DFT results

crystal	system	method	remark	impurity segregation energy with respect to a substitutional lattice site in bulk MoSi₂ (negative if bound) [eV]
S substituting on the Mo site at the (211) twin interface in C11b-type MoSi₂	solute on the most highly compressed Mo site, 0.85 nm² of boundary per solute atom	DFT-r2SCAN	not checked against measurements; the solute relaxes over 1 Å off that site	-0.89